HSE06 gives a C dangling bond (backed by three Si, a C adatom on the hollow site) near the interface of SiO2 on the polar faces of 4H-SiC (model 3) (0.4 Å into a-SiO2 from interface 1, SiO2/4H-SiC(0001) (Si face)) (remark: one site in one model; this method missed its lab check) a 0/-1 trap level above the valence band edge of amorphous SiO2 of 4.67 eV and an E_C − E_t (0/-1, a-SiO2) of 2.80 eV.